DFT results

non-crystalline Sb₅₀Ga₁₃Si₇S₃₀
functional: r2SCAN+rVV10
remark: a learned potential made the glass; the alloy has partly unmixed; this method failed its lab check; its conductivities tend to be low
Allen-Feldman thermal conductivity at 300 K: 0.159 W/(m K)
thermal diffusivity at 300 K: 0.118 mm²/s

non-crystalline Sn₁₅Se₈₅
functional: r2SCAN+rVV10
remark: a learned potential made the glass; this method failed its lab check; its conductivities tend to be low
Allen-Feldman thermal conductivity (600 K): 0.129 W/(m K)

non-crystalline Si₀.₈₁Al₀.₁₉O₀.₇₆₂N₀.₇₆₂
functional: r2SCAN+rVV10
remark: a learned potential made the glass
density: 2.802 g/cm³
Young's modulus: 166.067 GPa
mean coordination of the cations: 4.038
mean bond length: 1.720 Å
formation energy: -1.959 eV/atom

non-crystalline Si₀.₈₈Al₀.₁₂O₁.₄₃₅N₀.₃₃₇
functional: a learned potential
density: 2.460 g/cm³
number density: 73.801 atoms/nm³
mean coordination of the cations: 4.003